Calculated properties

rhombohedral KNbO3 (#148) / DFT (PBEsol) / relative permittivity εr (electronic contribution, averaged over directions): 3.853 / n∞ (orientational average): 1.963 / birefringence Δn (ne − no): -0.353 [measured: KNbO3 (Amm2): electronic permittivity 4.5 (single crystal, at 1060 nm, square of refractive index at 1.06 um), refractive index 2.33 (at 633 nm); KNbO3 (orthorhombic, Amm2): size of the birefringence 0.1789 (single crystal, at 532 nm)]